{"formula": "W", "sg": "Im-3m", "case": "ordered alloy formed by replacing 1 out of every 16 W atoms with Cu, neutral W15Cu cell of symmetry Pm-3m, in tension along [100], other stresses relaxed", "xc": "r²SCAN", "remark": "not checked against measurements; earlier instabilities weren't tested", "ideal tensile strength (first peak of the true stress) [GPa]": 25.4, "engineering tensile strain at the peak stress [%]": 13.8, "change in the ideal tensile strength from the pure host's [%]": -21.3}
{"formula": "Pd", "sg": "Fm-3m", "case": "in tension along [111], other stresses relaxed", "xc": "r²SCAN", "remark": "this method missed its lab check; a lower, probably false magnetic state was set aside; in r2SCAN an instability sets in before the peak", "ideal tensile strength (first peak of the true stress) [GPa]": 22.7, "ratio of the ideal strength to the Young's modulus": 0.141}
{"formula": "InP", "sg": "P63mc", "case": "wurtzite structure, in tension along [2-1-10], other stresses relaxed", "xc": "HSE06 on r2SCAN geometries", "remark": "the same calculation in r2SCAN missed its lab check", "ideal tensile strength (estimated at r2SCAN's peak strain) [GPa]": 12.2}
{"formula": "TiN", "sg": "Fm-3m", "case": "ordered alloy formed by replacing 1 out of every 8 Ti atoms with Mo, neutral Ti7MoN8 cell of symmetry Fm-3m, in tension along [100], other stresses relaxed", "xc": "GGA-PBEsol", "remark": "not checked against measurements; earlier instabilities weren't tested; the pure host has one before its peak", "ideal tensile strength (first peak of the true stress) [GPa]": 35.3, "engineering tensile strain at the peak stress [%]": 15}
{"formula": "ZrO2", "sg": "P21/c", "case": "baddeleyite structure, axes a < b < c, β = 99°, in tension along [100], other stresses relaxed", "xc": "HSE06 on r2SCAN geometries", "remark": "the same calculation in r2SCAN missed its lab check; the functionals may not fail in the same way", "ideal tensile strength (estimated at r2SCAN's peak strain) [GPa]": 26.5}